Q: What does r2SCAN+rVV10 give for the (101) SmCrS3 surface [Pnma, orthorhombic]?
A: The surface energy is 0.90 J/m2.

Q: What does r2SCAN+rVV10 give for ZnAlAsSe [Pmn21, orthorhombic]?
A: The density is 4.53 g/cm³, the energy above competing phases is 2 meV/atom and the cohesive energy is 3.51 eV/atom.